Calculated properties

formula	symmetry	method	volume [Å³/atom]
Ir3Zn	Imm2	DFT (PBEsol)	13.9
SrSn2P2	R-3m	DFT (r2SCAN)	26.2